DFT results

Within PBEsol + Landauer transport, interstitial C at the asymmetric 35.4° grain boundary (1 -4 1)/(-11 -4 5) (Σ27) in bcc W (site ranked 70 of 77 from the most stable by a learned potential, 0.78 solute atoms per nm²) (remark: the same calculation in r2SCAN missed its lab check on pure metals' clean boundaries) is found to have an excess specific resistance relative to the clean boundary of 0.034 fΩ m², a Sharvin-corrected specific resistance of 1.40 fΩ m², an average reflection probability R for electrons incident from the (1 4̄ 1) grain of 57.2 %, an average reflection probability R for electrons incident from the (1̄1 4̄ 5) grain of 56.3 % and a conductance per area from the Landauer formula of 0.4058 ×10¹⁵ S/m².
the Ta impurity in a Σ3 [11̄0](112) symmetric tilt boundary of FCC Ir (substitutional (Ir replaced), solute loading 1.38 atoms per nm²) was studied in r2SCAN + Landauer transport (remark: this method missed its lab check on pure metals' clean boundaries; the solute hardly binds there; the solute's site lies off the boundary plane; may not be converged), where its excess specific resistance relative to the clean boundary equals 0.069 fΩ m², its Sharvin-corrected specific resistance equals 0.644 fΩ m², its mean probability of electron backscattering at the interface equals 56.2 % and its conductance per area from the Landauer formula equals 0.8731 ×10¹⁵ S/m².
Co at the Σ7 (111) twist grain boundary in fcc Cu (substituting for Cu, 0.86 solute atoms per nm²) was studied in LDA + Landauer transport (remark: the same calculation in r2SCAN missed its lab check on pure metals' clean boundaries; the solute hardly binds there; the solute's site lies off the boundary plane; the solute changed the boundary's structure; what a magnetic solute adds depends strongly on the functional; may not be converged), where its excess specific resistance relative to the clean boundary equals 0.073 fΩ m², its Sharvin-corrected specific resistance equals 0.176 fΩ m², its mean probability of electron backscattering at the interface equals 16.4 % and its conductance per area from the Landauer formula equals 0.9328 ×10¹⁵ S/m².
Within r2SCAN + Landauer transport, Zn substituting for Al at the Σ3 (111)[1-10] symmetric tilt grain boundary in CsCl-type NiAl (7.04 solute atoms per nm²) (remark: this method missed its lab check on pure metals' clean boundaries; the solute hardly binds there; the solute's site lies off the boundary plane; may not be converged) is found to have an excess specific resistance relative to the clean boundary of 0.186 fΩ m², a Sharvin-corrected specific resistance of 0.886 fΩ m², a mean probability of electron backscattering at the interface of 48.9 % and a conductance per area from the Landauer formula of 0.5516 ×10¹⁵ S/m².